First-principles data

Formula  Space group  Theory  Result
RbBaCrCl6  P-31c  r2SCAN+U+rVV10  mean Bader effective charge Q_B of Rb 0.87 e; mean Bader effective charge Q_B of Ba 1.64 e; mean Bader effective charge Q_B of Cr 1.68 e; mean Bader effective charge Q_B of Cl -0.70 e
Sn₂In₃IrSc₃  P6̄2m  r²SCAN  color coordinate L* 75; redness (a*) 0.00; CIE 1976 b* coordinate -6; C* 6